Simulation summary

An O atom (bonded to 2 In and 1 Zn at 1.91 to 2.10 Å) in amorphous InGaZnO4 with a low mass density of 4.75 g cm⁻³ (melt-quench model no. 8, without defects) was studied in LAK on r2SCAN geometries (remark: such values missed their lab check; a learned potential made the glass), where its electric quadrupole coupling constant C_Q of the O-17 nucleus equals 3.46 MHz.